DFT (r2SCAN) predicts that Bi at the Σ5 (210)[001] symmetric tilt grain boundary in bcc Mo (substituting on the most compressed Mo site, one solute atom per 0.89 nm²) (remark: this method missed its lab check) has an energy change on moving the solute from a substitutional site in bulk Mo to the segregation site of -0.72 eV. DFT (r2SCAN) gives Ru at the Mo(110)/TiN(111) coincidence interface with N-terminated TiN (on the highest-compression Mo site, 1 solute per 0.98 nm², 14:13 surface-cell ratio, 0.8° in-plane rotation, TiN under 0.2% and -2.7% strain) (remark: not checked against measurements; an idealized interface, with no sites tried inside the TiN) an energy change on moving the solute from a substitutional site in bulk Mo to the segregation site of 0.49 eV.